DFT results

| compound | space group | system | theory | remark | result |
|---|---|---|---|---|---|
| AlCuCOCl$_4$ | P$\bar{1}$ | uniaxially strained by -0.5% along [100] | rVV10 | without LO-TO splitting | highest zone-center phonon frequency 2077 cm-1 |
| HfTi5W2Zn4 | I4/mmm | - | PET-OMat-S (machine-learned potential) | - | elastic constant C44 61.59 GPa; Poisson's ratio (Hill average) 0.322; longitudinal speed of sound in a polycrystal 4.645 km/s; transverse speed of sound in a polycrystal 2.381 km/s; elastic Debye temperature 313.0 K |